Computed values

HSE06-D3(BJ)//r2SCAN+rVV10 gives the reaction O-[C10H23Si]* + MoO2Cl2 → O-MoOCl2(O[C10H23Si])* at a full inhibitor layer of (dimethylamino)dimethyl(octyl)silane (bound by SiMe2(nOct)(NMe2) + H* → SiC10H23* + C2H7N; 2.8 per nm²) on non-crystalline SiO2 with 4.1 surface OH groups per square nanometer (surface cell area 1.45 nm²) (remark: not checked against measurements; an unconfirmed saddle; one patch of a glass that a learned potential made; the slab has a lower form) an ETS − E(separated reactants) of 1.43 eV and an activation barrier from the adsorbed state of 2.23 eV.

transition-state theory on ωB97M-V//r2SCAN+rVV10 predicts that the reaction MoO2Br* + H2 → MoHO2* + HBr on amorphous WO3 (OH coverage 4.1 nm⁻²) as native tungsten oxide, functionalized via O-H* + MoO2Br2 → O-MoO2Br* + HBr (in-plane cell area 1.46 nm², pressure of the gas 10 Pa) (remark: not checked against measurements; one patch of a glass that a learned potential made) has an activation energy for reaction out of the adsorbed state from the Arrhenius equation at 250 °C of 1.02 eV, a log10 k_fwd (k_fwd in s⁻¹, adsorbed reactant) at 250 °C of 0.2, a log10(k_−1/s⁻¹) for the reverse step at 250 °C of 9.1, an Arrhenius activation energy of the gaseous product's desorption step, 250 °C of 0.30 eV, a log10 k_des (k_des in s⁻¹) for the gaseous product at 250 °C of 11.3 and a log10 of the reaction probability per impingement at T = 250 °C of -12.1.

r2SCAN+rVV10 predicts that H2O adsorbed on a full inhibitor layer of CF3COOH (bound by CF3COOH → C2OF3* + O* + ½ H2; 3.4 per nm²) on clean tungsten (110) surface (surface cell area 1.48 nm²) (remark: this method missed its lab check on layers' densities and losses) has a molecular adsorption energy (negative if bound) of -0.91 eV.

transition-state theory on rev-vdW-DF2//r2SCAN+rVV10 predicts that the reaction MoCl5 → MoCl4* + Cl* at a full inhibitor layer of aniline (bound by aniline → C6H6N* + ½ H2; 4.0 per nm²) on O-precovered Ru(0001) (θ = 0.25 ML, hcp hollows, 2×2 structure) (in-plane cell area 1.76 nm², pressure of the gas 10 Pa) (remark: not checked against measurements; each molecule is taken to wait as the bound ion; from a constrained structure, not a true saddle; the top may be a constrained point on the way into the layer; with estimated vibrations) has a log10(k_−1/s⁻¹) for the reverse step at 400 °C of 11.0.

transition-state theory on r2SCAN+rVV10 gives the reaction Hf(MeCp)2Me(OMe) → Hf(MeCp)2(OMe)* + Me* (Hf(MeCp)2Me(OMe) = methoxo(methyl)bis(methylcyclopentadienyl)hafnium) at a full inhibitor layer of butylphosphonic acid (bound by BuPO3H2 → PC4H10O3* + ½ H2; 5.4 per nm²) on clean copper (111) surface (in-plane cell area 1.48 nm², pressure of the gas 10 Pa) (remark: not checked against measurements; a surface atom is drawn up, over an unknown barrier; from a constrained structure, not a true saddle; the inhibitors move aside, over an unknown barrier; the top may be a constrained point on the way into the layer; with estimated vibrations) a base-10 logarithm of the Arrhenius A factor for reaction from the adsorbed precursor state in s⁻¹ at 250 °C of 11.6.

HSE06-D3(BJ)//r2SCAN+rVV10 gives tetrakis(dimethylamido)hafnium adsorbed on a full inhibitor layer of benzoic acid (bound by PhCOOH + NH2* → C7H5O2* + NH3; 4.3 per nm²) on NH2/NH-terminated amorphous Si3N4 (4.3 NH2/nm², 4.3 NH/nm²) (surface cell area 1.16 nm²) (remark: not checked against measurements; one patch of a glass that a learned potential made; the slab has a lower form) a molecular adsorption energy (negative if bound) of -0.80 eV.

transition-state theory on ωB97M-V//r2SCAN+rVV10 predicts that (cyclopentadienyl)indium adsorbed on amorphous HfO2 with 6.7 OH per nm² (1.19 nm² cell) (remark: not checked against measurements; one patch of a glass that a learned potential made) has an Arrhenius E_des for intact molecular desorption at 250 °C of 0.85 eV, a log10 of the rate coefficient for molecular desorption in s⁻¹ at 150 °C of 5.8, a log10 of the rate coefficient for molecular desorption in s⁻¹ at 250 °C of 7.7, a log10 of the rate coefficient for molecular desorption in s⁻¹ at 350 °C of 9.0 and a log10 of the rate coefficient for molecular desorption in s⁻¹ at 450 °C of 9.9.

transition-state theory on optB88-vdW//r2SCAN+rVV10 predicts that TiCl4 adsorbed on a full inhibitor layer of acetylacetone (enol) (bound by Hacac + OH* → C5H7O2* + H2O; 2.0 per nm²), less one molecule per cell, on non-crystalline TiO2 with 4.1 surface OH groups per square nanometer (surface cell area 1.46 nm²) (remark: not checked against measurements; a better pose may have been missed; one patch of a glass that a learned potential made; with estimated vibrations) has an Arrhenius E_des for intact molecular desorption at 250 °C of 0.98 eV, a log10 of the rate coefficient for molecular desorption in s⁻¹ at 150 °C of 5.6, a log10 of the rate coefficient for molecular desorption in s⁻¹ at 250 °C of 7.9 and a log10 of the rate coefficient for molecular desorption in s⁻¹ at 350 °C of 9.4.

r2SCAN+rVV10 predicts that GeCl4 adsorbed on H-terminated Si0.5Ge0.5(100)-(2×1) (one H per dimer atom) (surface cell area 1.22 nm²) (remark: one random arrangement of the alloy) has a supercell dipole moment change due to adsorption, positive when the positive end points to the vacuum of 0.01 e Å, a zero-point correction to the adsorption energy, ΔE_ZPE of 0.01 eV and an entropy of adsorption in the harmonic approximation at 250 °C and 1 bar of -149 J/(mol K).

rev-vdW-DF2//r2SCAN+rVV10 predicts that the reaction MoO2Cl2 → MoO2Cl* + Cl* at a full inhibitor layer of 2,2,6,6-tetramethyl-3,5-heptanedione (enol) (bound by Hthd → C11H19O2* + ½ H2; 1.7 per nm²) on pristine (100) surface of TiN (surface cell area 1.78 nm²) (remark: not checked against measurements; its electronic state is in doubt; the top may be a constrained point on the way into the layer) has an ETS − E(separated reactants) of -0.79 eV and a TS energy on the inhibited surface relative to that on the uninhibited surface, each at its best site of 2.46 eV.

transition-state theory on r2SCAN+rVV10 gives the reaction [C8H17O3P]H* + MoCl5 → [C8H17O3P]MoCl4* + HCl at a full inhibitor layer of octylphosphonic acid (bound by OctPO3H2 → OctPO3H2*; 4.5 per nm²), less one molecule per cell, on non-crystalline Al2O3 with 7.2 surface OH groups per square nanometer (in-plane cell area 1.11 nm², pressure of the gas 10 Pa) (remark: not checked against measurements; a chelated product may be lower; from a constrained structure, not a true saddle; one patch of a glass that a learned potential made; the products lie above the transition state; the reference layer relaxed to a lower form; the separated products may be too high; the slab has a lower form; with estimated vibrations) a log10 of the net turnover frequency in s⁻¹ at 250 °C, neglecting competing reactions of 4.1, a log10 of the net turnover frequency in s⁻¹ at 400 °C, neglecting competing reactions of 3.3 and a log10 of the net turnover frequency in s⁻¹ at 550 °C, neglecting competing reactions of 2.3.

transition-state theory on ωB97M-V//r2SCAN+rVV10 gives Mo(CO)6 adsorbed on 2×1-reconstructed Ge(100) with both atoms of each dimer terminated by one H apiece (surface cell area 1.28 nm²) (remark: not checked against measurements) a log10 of the rate coefficient for molecular desorption in s⁻¹ at 150 °C of 11.6 and a log10 of the rate coefficient for molecular desorption in s⁻¹ at 250 °C of 12.6.

r2SCAN+rVV10 predicts that the reaction Ru(EtCp)2 → C14H17Ru* + H* (by C-H scission; Ru(EtCp)2 = bis(ethylcyclopentadienyl)ruthenium) at a full inhibitor layer of butanethiol (bound by BuSH → C4H9S* + ½ H2; 7.0 per nm²), less one molecule per cell, on clean rhodium (111) surface (surface cell area 0.99 nm²) (remark: not checked against measurements; r2SCAN+rVV10's magnetism here may be an artefact; the reference layer relaxed to a lower form) has an adsorbed-product state energy with respect to the isolated reactants of 2.58 eV.

transition-state theory on optB88-vdW//r2SCAN+rVV10 gives the reaction InCp → C5H4In* + H* (by C-H scission; InCp = (cyclopentadienyl)indium) at a full inhibitor layer of butanethiol (bound by BuSH → C4H9S* + ½ H2; 5.9 per nm²) on clean molybdenum (110) surface (in-plane cell area 1.54 nm², pressure of the gas 10 Pa) (remark: not checked against measurements; from a constrained structure, not a true saddle; the inhibitors move aside, over an unknown barrier; the top may be a constrained point on the way into the layer; with estimated vibrations) a log10 k_fwd (k_fwd in s⁻¹, adsorbed reactant) at 250 °C of -19.6.

transition-state theory on r2SCAN+rVV10 gives the reaction N-H* + MoOCl4 → N-MoOCl3* + HCl on Si(100)(2×1) saturated with one NH2/H pair per dimer (all NH2 on one side of the row) (in-plane cell area 1.18 nm², pressure of the gas 10 Pa) (remark: not checked against measurements; the adsorbed by-product has given its proton to another atom) an Arrhenius activation energy of the gaseous product's desorption step, 250 °C of 1.07 eV, a log₁₀ of the Arrhenius prefactor for desorption of the gaseous reaction product, in s⁻¹, at 250 °C of 17.0 and a log10 k_des (k_des in s⁻¹) for the gaseous product at 250 °C of 6.6.

transition-state theory on optB88-vdW//r2SCAN+rVV10 predicts that H2 adsorbed on a full inhibitor layer of ethanol (bound by EtOH + OH* → C2H5O* + H2O; 3.4 per nm²) on amorphous MoO3 with 4.1 OH per nm² (a model of molybdenum's native oxide) (1.46 nm² cell) (remark: r2SCAN+rVV10 missed its lab check on layers' densities and losses; one patch of a glass that a learned potential made) has a log10 of the rate coefficient for molecular desorption in s⁻¹ at 150 °C of 12.9.